According to r2SCAN, orthorhombic Ti2FeCo2 intermetallic (Immm, #71) (uniaxial strain ∥ [001]: +2%) (remark: doubtful) has a magnetic moment per atom of 0.5 Bohr magnetons per atom. According to PBEsol, tetragonal W2MnPtNi2 intermetallic (P4mm, #99) (-1.6% biaxial strain parallel to (100)) has a magnetic moment per atom of 0.0 Bohr magnetons per atom. At the PBEsol level, rhombohedral bismuth ruthenium aluminum oxide Bi2RuAlO6 (R-3, #148) shows a magnetic moment per atom of 0.1 Bohr magnetons per atom. According to LDA, rhombohedral zinc copper hafnium oxide ZnCuHf2O6 (R3, #146) has a magnetic moment per atom of 0.1 Bohr magnetons per atom. At the PBEsol level, tetragonal MnPtZn2 intermetallic (I4/mmm, #139) (under 3 GPa) shows a magnetic moment per atom of 0.9 Bohr magnetons per atom. At the vdW-DF-cx level, tetragonal yttrium iron boride YFeB (P4/nmm, #129) (under 8 GPa) shows a magnetic moment per atom of 0.1 Bohr magnetons per atom. According to PBEsol+SOC, orthorhombic barium copper oxide BaCu3O4 (Cmmm, #65) (remark: doubtful) has a magnetic moment per atom of 0.1 Bohr magnetons per atom. According to OFR2, rhombohedral CaSb2RuO6 (R3, #146) (uniaxial strain ∥ [0001]: -3%) has a magnetic moment per atom of 0.2 Bohr magnetons per atom. According to HISS, monoclinic iron chromium oxide Fe2Cr3O12 (P21/c, #14) (remark: not the ground state) has a magnetic moment per atom of 0.6 Bohr magnetons per atom. At the LDA+U level, rhombohedral V3PO7 (R3m, #160) (two-up, one-down spin sequence) shows a magnetic moment per atom of 0.2 Bohr magnetons per atom. At the r2SCAN level, cubic iron fluoride FeF3 (Pm-3m, #221) (↑↑ spin arrangement) shows a magnetic moment per atom of 1.2 Bohr magnetons per atom. According to r2SCAN, cubic MgErCu2 intermetallic (Fm-3m, #225) (remark: not the ground state) has a magnetic moment per atom of 0.7 Bohr magnetons per atom. According to MN12-SX, cubic MnAl intermetallic (Pm-3m, #221) (+2.4% biaxial strain parallel to (001)) has a magnetic moment per atom of 1.6 Bohr magnetons per atom. At the LDA level, hexagonal CePt2Zn3 intermetallic (P6/mmm, #191) (-3% biaxial strain parallel to (0001)) shows a magnetic moment per atom of 0.0 Bohr magnetons per atom. According to PBEsol, tetragonal manganese platinum nickel nitride MnPtNi2N (P4/mmm, #123) (120° magnetic spiral) has a magnetic moment per atom of 0.0 Bohr magnetons per atom. At the WC level, tetragonal Rh4Co2In2BC (I4/mmm, #139) shows a magnetic moment per atom of 0.1 Bohr magnetons per atom.